When sodium metasilicate (Cmc21, No. 36) is calculated with PBE+D3, the formation energy is -2.42 eV per atom. Experimentally, it has a formation enthalpy of -1563.1 kJ/mol (298 K).

We ran r²SCAN+D4 on NaIn(TeO3)2 (Pbca, No. 61) and found that its formation energy is -1.50 eV per atom.